Simulation summary

Crystal  Space group  System  Theory  Remark  Formation energy [eV]
Nb2W2S7Se  P3m1  neutral W-on-Nb antisite (next to 6 S), 36-atom cell, from the pure elements  LDA  doubtful: it includes the strain energy of another functional's geometry  0.70
AlGaO<sub>3</sub>  R3c, no. 161  neutral Al-site vacancy, 40-atom supercell, referenced to the pure elements  r2SCAN+D4  -  13.21
Ge<sub>4</sub>STe<sub>3</sub>  Pm, no. 6  neutral Ge-on-Te antisite defect (site 3 of 3), 32-atom supercell, referenced to the pure elements  r2SCAN  doubtful  1.40
Ge<sub>3</sub>C  R3m, no. 160  neutral Ge-site vacancy (next to 1 C), Ge-rich limit, 28-atom supercell  LDA  doubtful: it includes the strain energy of another functional's geometry  0.21
Cd<sub>3</sub>S<sub>2</sub>Se  P3m1, no. 156  neutral Cd interstitial, 24-atom supercell, referenced to the pure elements  PBEsol  doubtful: it includes the strain energy of another functional's geometry  1.95
2H-tungsten diselenide  P6<sub>3</sub>/mmc, no. 194  neutral interstitial Li, biaxially strained by +1% in the (0001) plane, supercell of 24 atoms, selenium-rich  PBE+D3(BJ)  -  -0.12
CuAlSSe  Cm, no. 8  neutral S-site vacancy, -2.25% biaxial strain in the (11-20) plane of the ordered structure, 36-atom supercell, referenced to the pure elements  PBE  -  2.06
CuAu-ordered GaAlN<sub>2</sub>  -  neutral Ga-on-Al antisite defect, 32-atom supercell, referenced to the pure elements  PET-OMat-S (machine-learned potential)  -  1.87
CsO2  I4/mmm  neutral Cs vacancy, under -2% of biaxial strain in the (001) plane, 24-atom cell, Cs-rich  PBEsol  -  3.47
CrB-type tantalum monoboride  -  neutral B interstitial, Ta-rich limit, 28-atom supercell  rev-vdW-DF2  doubtful: it includes the strain energy of another functional's geometry  5.69
rhombohedral GaVC2  #160  neutral Ga_{V} center, 28-site supercell, all Δμ = 0 relative to the elemental phases  SevenNet-0 (machine-learned potential)  -  0.83
Ga<sub>2</sub>AlAs<sub>3</sub>  P3m1, no. 156  neutral Al-on-Ga antisite defect (site 2 of 4), 36-atom supercell, referenced to the pure elements  PET-MAD-S 1.6 (machine-learned potential)  -  -0.34
NbW2CN2  P3m1  neutral C-on-N antisite (next to 3 Nb and 3 W), 24-atom cell, from the pure elements  PBE  -  0.16
Ga<sub>2</sub>SeS  -  neutral S-site vacancy in a sheet, 32-atom supercell, referenced to the pure elements  PBE  -  2.68
Ge2Si3  Cm  neutral Li interstitial, 30-atom cell, Si-rich  rSCAN  doubtful: it includes the strain energy of another functional's geometry  0.44
MoSiC<sub>2</sub>  P3m1, no. 156  neutral Si-site vacancy (site 1 of 2), 32-atom supercell, referenced to the pure elements  PBE  doubtful: it includes the strain energy of another functional's geometry  5.34
HfSSe  P-6m2  neutral S vacancy, 24-atom cell, from the pure elements  rev-vdW-DF2  doubtful: it includes the strain energy of another functional's geometry  2.09
MoSSe  P-6m2, no. 187  neutral Se interstitial, 36-atom supercell, referenced to the pure elements  PBE+D3(BJ)  doubtful  2.22
MgCuP  Pnma  neutral Cu-on-P antisite, 24-atom cell, from the pure elements  PET-OMat-S (machine-learned potential)  -  1.82
anatase hafnia  -  neutral O-site vacancy, Hf-rich limit, 30-atom supercell  r2SCAN  -  1.31
TaNbP2  Cm  neutral Nb vacancy (site 2 of 3), 36-atom cell, from the pure elements  MACE-MPA-0 (machine-learned potential)  -  3.03
TiSi  Cmmm  neutral Ti vacancy, 32-atom cell, Ti-rich  WC  doubtful: it includes the strain energy of another functional's geometry  1.83
CaBe<sub>2</sub>As<sub>2</sub>  P-3m1, no. 164  neutral Ca interstitial, 45-atom supercell, referenced to the pure elements  r2SCAN  doubtful  2.27
WO3  P-421m  neutral Li interstitial, 32-atom cell, W-rich  PBE  -  -2.37
InGaAlP<sub>3</sub>  P3m1, no. 156  neutral In-site vacancy, 24-atom supercell, referenced to the pure elements  PBEsol  doubtful  3.58
BaSrCa<sub>8</sub>  P4/m, no. 83  neutral Ca-site vacancy (next to 1 Ba, 9 Ca and 2 Sr), 30-atom supercell, referenced to the pure elements  PET-MAD-S 1.6 (machine-learned potential)  -  1.01
CdHgSSe  P3m1, no. 156  neutral Cd-site vacancy, 36-atom supercell, referenced to the pure elements  LDA  -  2.95
Sc<sub>3</sub>Ga<sub>2</sub>AlN<sub>6</sub>  Cm, no. 8  neutral Ga-site vacancy (site 1 of 2), 36-atom supercell, referenced to the pure elements  MACE-MPA-0 (machine-learned potential)  -  4.76
lanthanum tritelluride  -  neutral La-site vacancy in a sheet, Te-rich limit, 32-atom supercell  rev-vdW-DF2  doubtful: it includes the strain energy of another functional's geometry  1.98
TiNbAl6  C2/m  neutral Al vacancy (next to 8 Al, 2 Nb and 2 Ti), 24-atom cell, from the pure elements  PBEsol  -  2.54
Ta<sub>3</sub>NbC<sub>4</sub>  P-6m2, no. 187  neutral Ta-site vacancy (site 2 of 2), 32-atom supercell, referenced to the pure elements  LDA  doubtful: it includes the strain energy of another functional's geometry  4.90
NbVN<sub>2</sub>  Pmm2, no. 25  neutral interstitial O, 32-atom supercell, referenced to the pure elements  r2SCAN  doubtful: it includes the strain energy of another functional's geometry  2.77